First-principles data

Calculations on an I atom (in HIOSb; bonded to Sb; accepting an H bond from O) of the adsorbed product of the step O-SbI2* + H2O → O-SbI(OH)* + HI (earlier: SbI3 binds at O-H and loses I as HI) on hydroxylated α-cristobalite SiO2(101) (single silanols, 4.9 OH/nm²) (adsorbed at a surface density of 0.61 × 10¹⁴ per cm²) with r2SCAN ΔSCF on r2SCAN+rVV10 geometries (remark: not checked against measurements; the product may have lower forms) yield an initial-state contribution to the iodine 3d5/2 chemical shift from iodine bonded to antimony in SbI3 vapour of 0.28 eV.